| crystal | space group | case | functional | remark | result |
|---|---|---|---|---|---|
| Fe5Al3 | Cmmm | +1.5% uniaxial strain along [001] | GGA-PBEsol | - | volume 11.2 Å³/atom |
| CrFe3PtNi | Pm | - | MACE-MPA-0 (machine-learned potential) | - | formation energy 0.03 eV/atom |
| Na2ScBiSe2S2 | P2/m | - | HSE | - | volume 23.6 Å³/atom |
| BeFe2Si | Fm-3m | cell parameters taken from CoFe2Si | r²SCAN | - | magnetic moment 1.03 μB/atom |
| ReWCr10 | P-1 | +2% equibiaxial strain in (001) | BEEF-vdW | - | density of states within about 0.4 eV of the Fermi level 0.941 states/eV per atom |
| Mn3Pd5 | P4/mmm | spin polarization neglected | r²SCAN | - | volume 13.3 Å³/atom |
| Pd3ZrSSe4 | P3m1 | - | rev-vdW-DF2 | - | formation energy -0.51 eV/atom |
| MgSn5Se6 | C2/m | - | GGA-PBEsol | - | volume 25.6 Å³/atom |
| Co5Al4 | I4/mmm | (001) plane strained biaxially by -4.5%, remaining dimensions unchanged | MACE-MPA-0 (machine-learned potential) | - | energy relative to the unstrained cell 58.18 meV/atom; mean in-plane stress, positive in tension -19.39 GPa |
| BaV2HfO6 | P4/mmm | - | PBEsol+DMFT | - | largest lasting moment of a d shell in the paramagnet 1.866 μB; largest instantaneous moment of a d shell 2.129 μB |
| CaCu2SiSe3Te | Amm2 | 41% unlike-species pairs, Cm ordering | GGA-PBEsol | - | volume 23.7 Å³/atom |
| ScOI (scandium oxyiodide) | Pmmn | - | vdW-DF-cx | - | electron effective mass 1.33 m_e |
| Ca3Ag2Ga | P4/mmm | -2% equibiaxial strain in (100) | HISS | - | calculated band gap 0.00 eV |
| YFeGa | P4/nmm | +2% biaxial strain in the (110) plane | r²SCAN | - | lattice constant a 4.274 Å; lattice constant c 6.375 Å; density 6.118 g/cm³; mean distance to the nearest neighbour 2.573 Å; shortest distance from Ga to its first shell of neighbours 2.442 Å; longest distance from Ga to its first shell of neighbours 2.442 Å |
| CdSnAsP | C2 | C2 order with 67% unlike pairs | SG4 | doubtful: it includes the strain energy of another functional's geometry | energy relative to the I212121 order 0.002 meV/atom |
| In7Te | Fm-3m | - | LDA | doubtful: it includes the strain energy of another functional's geometry | formation energy 0.00 eV/atom |